DFT results

Crystal & Symmetry & System & Theory & Remark & Result \\
\hline
BaAg2SnS4 & I222 & - & B1WC & - & theoretical smallest direct gap 2.161 eV \\
CrMoPd$_{8}$ & P4/m, #83 & on the lattice of CrMoNi8 & r²SCAN & - & frequency of the lowest Γ-point optical mode (negative values denote imaginary frequencies) 189.1 1/cm \\
MgZn$_{3}$Zr$_{4}$Rh$_{4}$ & I4mm, #107 & -1.6% uniaxial strain along [001] & r²SCAN & - & average Poisson strain 0.533 % \\
MgCd$_{3}$F$_{8}$ & Immm, #71 & - & TPSSh & doubtful: it includes the strain energy of another functional's geometry & mixing energy relative to MgF$_{2}$ and CdF$_{2}$ in the P42/mnm structure 20.08 meV atom⁻¹ \\